DFT results

PBE run on tetragonal Ba₂FeTaO₆ (barium iron tantalate) (P4/mmm) (remark: not the ground state) finished: average volume per atom = 13.7 Å³/atom
PBEsol run on hexagonal VMoTe₄ (P-6m2) finished: DOS within ~0.2 eV of EF = 0.293 states/eV per atom, electron spin polarization in an energy window around EF = -25.05 %, largest local spin magnetic moment μ_spin = 0.829 μB
PBE run on Fe2AsO5 (Imma) finished: largest local spin magnetic moment μ_spin = 3.904 μB
PBE run on trigonal TaGeSi (P3₂12), biaxial ε∥ = -1%, (11-20) plane finished: average volume per atom = 15.3 Å³/atom